First-principles data

crystal	symmetry	theory	surface energy γ [J m-2]
ReOsBaNaO6(311) surface	F-43m, #216	r²SCAN	1.3